Crystal & Space group & System & Functional & Remark & Result \\
\hline
α-AlF$_{3}$(01-12) at its fivefold-coordinated site & - & ligand transfer F* + AlCl(CH3)2 → CH3* + AlFCl(CH3), which hands CH3 to a top Al atom (originally bonded to 5 F), 1.92 nm² cell & r2SCAN+rVV10 & - & zero-point energy contribution to the adsorption energy prior to reaction 0.06 eV; zero-point vibrational energy correction to the overall reaction energy, separated reactants to separated products 0.01 eV \\
indium zinc oxide (amorphous, 1 In per 2 Zn) & - & O atom (bonded to 1 In and 3 Zn; 2.93 Å from the defect) at an O vacancy holding two H (charge +2; as one H on metal and a hydroxyl; the missing O was bonded to 2 In and 2 Zn; nearest metals Zn at 1.9 Å, In at 2.0 Å, In at 2.3 Å, Zn at 3.0 Å and Zn at 3.5 Å) & HSE06 on r2SCAN geometries & such values missed their lab check; a learned potential made the glass & ¹⁷O quadrupolar coupling constant C_Q 2.59 MHz \\
amorphous WO$_{3}$ surface bearing 4.1 OH groups per square nanometer, a model of the native oxide on W metal & - & inhibitor layer of acetylacetone (enol) (bound by Hacac → C5H7O2* + H*), 1.46 nm² cell & ωB97M-V//r2SCAN+rVV10 & r2SCAN+rVV10 missed its lab check on layers' densities and losses; one more molecule would fit; one patch of a glass that a learned potential made; this layer may not form & saturation coverage, until sites run out or further molecules gain over 0.5 eV less than the first 0.7 molecules per nm² \\
rhombohedral yttrium oxyfluoride & - & Ru at an interstitial site (Ru$_{\mathrm{i}}$) & r2SCAN meta-GGA & - & QTAIM charge of the Ru atom with the defect in the +5 charge state 1.94 e; QTAIM charge of the Ru atom with the defect in the +4 charge state 1.64 e; QTAIM charge of the Ru atom with the defect in the +3 charge state 1.32 e; QTAIM charge of the Ru atom with the defect in the +2 charge state 0.94 e; QTAIM charge of the Ru atom with the defect in the +1 charge state 0.59 e; QTAIM charge of the Ru atom with the defect in the 0 charge state 0.21 e \\
bare TiN(100) slab & - & reaction SiPh(OMe)3 → C9H13O3Si* + H* (by C-H scission, with the H going to the surface's N; SiPh(OMe)3 = trimethoxy(phenyl)silane), 1.16 nm² cell & r2SCAN+rVV10 & - & net Bader charge of the reacting Ti atom at the TS 1.85 e; net Bader charge of the reacting N atom at the TS -1.72 e; net Bader charge of the reacting C atom at the TS -0.37 e; net Bader charge of the reacting H atom at the TS 0.33 e \\
fluorinated α-Al2O3(1-102), with 8.2 terminal F and 8.2 bridging F per nm² & - & surface F atom (bonded to 3 Al; 1.5 Å below the surface's top heavy atom; one of 10 alike) & r2SCAN+rVV10 & the surface is metastable, as it has a lower form & shortest F–Al bond 1.86 Å; largest bond length d(F–Al) 2.05 Å \\
C_Si near the 4H-SiC(1-100)/SiO$_{2}$ interface & - & 1.1 Å into the 4H-SiC from interface 1, at a site bonded to 3 C + 1 O & HISS & one site in one model; one charge is only metastable; the same calculation in HSE06 missed its lab check & thermodynamic transition level ε(0/-1) relative to the 4H-SiC valence band maximum 4.06 eV; thermodynamic transition level ε(0/-2) relative to the 4H-SiC valence band maximum 3.95 eV; thermodynamic transition level ε(-1/-2) relative to the 4H-SiC valence band maximum 3.85 eV \\
the gas-phase dissociative electron attachment e⁻ + AsH2(tBu) → AsH(tBu)⁻ + H & - & - & r2SCAN-D4//ωB97X-D3(BJ) & not checked against measurements & thermochemical threshold at 0 K 2.00 eV \\
wurtzite AlN & P63mc & Ge on Al's site next to O on N's site, charge 0, atom: Al with 1 O at 1.81 Å and 3 N at 1.89 to 1.90 Å, 1.8 Å from the defect & r2SCAN meta-GGA & - & net Bader charge on Al in the ground state 2.42 e; Δq$_{Bader}$(Al) relative to the pristine bulk 0.01 e \\
I atom transfer from adsorbed SiH$_{2}$I to the Si-terminated (112) surface of tetragonal MoSi$_{2}$, leaving SiH$_{2}$* & - & - & optB88-vdW//rev-vdW-DF2 & the same calculation in rev-vdW-DF2 missed its lab check & energy barrier for the surface reaction from the adsorbed initial state 0.40 eV \\
amorphous SiOCN (hydrogen content 11 at.%, cell composition Si$_{40}$O$_{40}$N$_{18}$C$_{10}$H$_{14}$) & - & one HCl molecule, at one cell's bottleneck, in a ring of 8 Si, 1 C, 2 N and 5 O atoms, centred 2.19 Å from the nearest atom of the undisturbed glass, closest contact H to H 2.09 Å, at the transition state & r2SCAN+rVV10 & the glass is a bond-switching model; for the intact gas, which may also react with the glass & largest harmonic wavenumber of the guest species with the host immobilized 2890 cm-1; 2nd highest guest harmonic frequency in the frozen-host approximation 610 cm-1; 3rd highest harmonic frequency from the guest-only partial Hessian 250 cm-1; 4th largest harmonic wavenumber of the guest species with the host immobilized 200 cm-1; 5th largest harmonic wavenumber of the guest species with the host immobilized 170 cm-1 \\
dissociative ionization of gas-phase IrCl3 by electron impact to give IrCl2⁺ + Cl + 2e⁻ & - & - & PBE0-D3(BJ)//ωB97X-D3(BJ) & not checked against measurements & thermochemical threshold at 0 K 12.34 eV \\
monoclinic HfO2 & P21/c & interstitial Na, with the pure elements as reservoirs & rev-vdW-DF2 with HSE06 band edges & a lower state may be missing; not checked against measurements & formation energy with the Fermi level at midgap 1.31 eV; q minimizing the formation energy E$_{f}$(q) at E$_{F}$ = E$_{g}$/2 above the VBM 1 e \\
reaction Ta((CH3)3CNH)(NH2)* → Ta((CH3)3CN)(NH2)* + H* on N-terminated ε-TaN(10-11) & - & - & r2SCAN+rVV10//rev-vdW-DF2 & the same calculation in rev-vdW-DF2 missed its lab check; the barrier may be too low, as DFT didn't follow the whole path & energy barrier for the surface reaction from the adsorbed initial state 0.70 eV \\
surface reaction CH$_{3}$CH(a) → CH$_{3}$(a) + CH(a) on Si-terminated MnP-structured RhSi(011) (axes b < a < c) & - & - & harmonic transition-state theory on rev-vdW-DF2 & this method missed its lab check on barriers & 200 °C forward rate constant, log10(k/s⁻¹) -7.3; 300 °C forward rate constant, log10(k/s⁻¹) -3.7; 400 °C forward rate constant, log10(k/s⁻¹) -1.2; log10 of the reverse rate constant in s⁻¹ at 300 °C, per site at unit coverages -2.2 \\
gas-phase reaction LaCp2Et → LaCp2 + Et & - & - & ωB97M-V//PBE0-D3(BJ) & not checked against measurements & DH_298 (bond dissociation enthalpy) 266.1 kJ mol⁻¹; ΔG$_{rxn}$ at 298 K and 1 bar 221 kJ mol⁻¹; ΔG$_{rxn}$ at 500 K and 1 bar 189 kJ mol⁻¹; ΔG$_{rxn}$ at 700 K and 1 bar 157 kJ mol⁻¹ \\